Calculated properties

TASK predicts that an N vacancy with added OH near the interface of Si3N4 on the polar faces of GaN (1.2 Å into the amorphous Si3N4 from interface 1, the Ga face, (0001), of GaN against Si3N4) (remark: one site in one model; the passivant doesn't stay bonded at the defect; the same calculation in HSE06 missed its lab check) has an E(+2/0) − EV, with EV of GaN of 1.93 eV.
r2SCAN+rVV10 predicts that H-terminated Ge(100)-(2×1), one H per dimer atom, with 3.1 HCl per nm² adsorbed (in-plane supercell area: 1.28 nm2) (remark: a rebuilt layer, which a real surface needn't reach; from a provisional projection) has an ICOHP_avg before modification (unbroken backbonds to Ge neighbors, lifted surface Ge coordinated to 2 added Cl) of -4.79 eV and an average back-bond ICOHP after modification (intact bonds to Ge only, lifted surface Ge coordinated to 2 added Cl) of -5.32 eV.
r2SCAN+rVV10 gives a vacuum-separated HfO2 (001) slab containing 6 cation planes and constructed from the non-centrosymmetric orthorhombic structure (space group Pca2_1) (polar axis ∥ c, 1×2 cell (52 Å²), F⁻ added on the (+) face and O→F substitution on the (−) face, 3 each per cell) (remark: not checked against measurements; it may have no barrier to the lower form; only metastable) a magnitude of the cation off-centring relative to the anions, parallel to the surface, at the centre of the film of 0.041 Å.
r2SCAN on r2SCAN+rVV10 geometries gives a free-standing brookite TiO2(010) slab with 6 cation layers (H2O adsorbed on both surfaces at 2 per 47 Å² each, indexed to lattice parameters 9.2, 5.4 and 5.1 Å) (remark: not checked against measurements; sensitive to the arrangement of H) an absolute vacuum-level difference between the two surfaces of 0.00 eV.